DFT results

With r²SCAN, we obtain for the (100) surface of V5Au [Cmmm] (4.4 Å film) a mean nearest-neighbor separation of 2.474 Å, a slab thickness between the outermost nuclei of 4.006 Å and a minimum nearest-neighbour distance of 2.411 Å.
Calculations on the (010) surface plane of Mg2Cd2HgS5 [Cm, monoclinic] (8.2 Å film) with HSE06 yield a mean nearest-neighbor separation of 2.430 Å, a slab thickness between the outermost nuclei of 6.573 Å and a minimum nearest-neighbour distance of 2.368 Å.
With r²SCAN, we obtain for the (110) surface of Hf2NiC [Cmcm] (13.1 Å film) a mean nearest-neighbor separation of 2.276 Å, a slab thickness between the outermost nuclei of 12.58 Å and a minimum nearest-neighbour distance of 2.077 Å.
With PBEsol, we obtain for the (11-20) surface plane of HoTlS2 [R-3m, rhombohedral] (4.0 Å film) (remark: not the ground state) a mean nearest-neighbor separation of 2.664 Å, a slab thickness between the outermost nuclei of 1.997 Å and a minimum nearest-neighbour distance of 2.563 Å.
With HSE06, we obtain for the (100) surface of Hg2Zn3S5 [Imm2] (3.9 Å film) a mean nearest-neighbor separation of 2.306 Å, a slab thickness between the outermost nuclei of 2.382 Å and a minimum nearest-neighbour distance of 2.256 Å.
Calculations on a (100) thin film of SrPd2Sb2 (about 14 Å thick, with Ni for the outermost Pd) with PBEsol yield a mean nearest-neighbor separation of 2.718 Å, a thickness d from the bottommost to the topmost atom of 11.95 Å and a first-neighbor distance from a substitutional site to the film's host atoms of 2.443 Å.
With r²SCAN, we obtain for the (001) surface plane of pyrite-type palladium diselenide (12.5 Å film) a mean nearest-neighbor separation of 2.449 Å, a slab thickness between the outermost nuclei of 11.03 Å and a minimum nearest-neighbour distance of 2.370 Å.
Calculations on the (11-20) surface of 6R-CaSi2 [R-3m] (3.9 Å film) with r²SCAN yield a mean nearest-neighbor separation of 2.507 Å, a slab thickness between the outermost nuclei of 2.100 Å and a minimum nearest-neighbour distance of 2.258 Å.
With r²SCAN, we obtain for the (100) surface of IrSbAs [P21/c] (11.6 Å film) a mean nearest-neighbor separation of 2.481 Å, a slab thickness between the outermost nuclei of 9.760 Å and a minimum nearest-neighbour distance of 2.369 Å.
Calculations on a sheet of Ta2W2MoS10 [Cm] (1 layer) with r²SCAN+D3(BJ) yield a mean nearest-neighbor separation of 2.420 Å, a thickness d from the bottommost to the topmost atom of 3.165 Å, a lattice constant a of 3.236 Å and a unit-cell edge length b of 28.04 Å.
Calculations on the (100) surface plane of HfCu4Zn4 [I4/mmm, tetragonal] (12.6 Å film) with r²SCAN yield a mean nearest-neighbor separation of 2.562 Å, a slab thickness between the outermost nuclei of 11.38 Å and a minimum nearest-neighbour distance of 2.499 Å.
Calculations on the (11-20) surface plane of Mo3RuCo2Si3 [P3m1, trigonal] (3.9 Å film) with r²SCAN yield a mean nearest-neighbor separation of 2.261 Å, a slab thickness between the outermost nuclei of 2.342 Å and a minimum nearest-neighbour distance of 2.212 Å.
With HSE06, we obtain for the (110) surface plane of Pb3Sn2SeTe4 [I4/mmm, tetragonal] (12.6 Å film) a mean nearest-neighbor separation of 2.957 Å, a slab thickness between the outermost nuclei of 9.856 Å and a minimum nearest-neighbour distance of 2.812 Å.
Calculations on the (010) surface plane of SrLaCuTe3 [P21/m, monoclinic] (6.6 Å film) with HSE06 yield a mean nearest-neighbor separation of 2.847 Å, a slab thickness between the outermost nuclei of 5.672 Å and a minimum nearest-neighbour distance of 2.573 Å.
Calculations on the (10-10) surface plane of La6IrSn2 [P-62m, hexagonal] (14.7 Å film) with r²SCAN yield a mean nearest-neighbor separation of 3.124 Å, a slab thickness between the outermost nuclei of 13.47 Å and a minimum nearest-neighbour distance of 2.879 Å.
Calculations on the (11-20) surface plane of HfZrCSb [P-3m1, trigonal] (6.8 Å film) with r²SCAN yield a mean nearest-neighbor separation of 2.374 Å, a slab thickness between the outermost nuclei of 5.666 Å and a minimum nearest-neighbour distance of 2.171 Å.